Simulation summary

At the r²SCAN ΔSCF on r²SCAN+rVV10 geometries level, a C atom (in C8H11O2Si; bonded to 3 H and O; one of 2 alike) of the adsorbed product of the step O-H* + SiPh(OMe)3 → O-SiPh(OMe)2* + MeOH on (101) face of alpha-cristobalite SiO2 carrying 4.9 hydroxyls per square nanometre as single silanols (adsorbed at an areal density of 0.61/nm²) (remark: not checked against measurements; the product may have lower forms) shows a core-level C 1s binding-energy shift (relative to C bonded to 3 H and O in gaseous SiPh(OMe)3) of 0.06 eV.